Computed values

MnTe (space group Fm-3m, #225), (110) slab, t_film = 9.9 Å
functional: DFT-PBEsol
remark: not the ground state
total magnetic moment per atom: 2.2 μB per atom

HfRe2S3Se3, 2D sheet
functional: SCAN
remark: doubtful
electron affinity χ: 4.8 eV

CdSnSeTe (space group R3m, #160)
functional: DFT (LDA)
remark: doubtful: it includes the strain energy of another functional's geometry
E_f: -0.3 eV per atom

WMoS3Te (space group Pm)
functional: r2SCAN+D3(BJ)
E_f: -0.8 eV per atom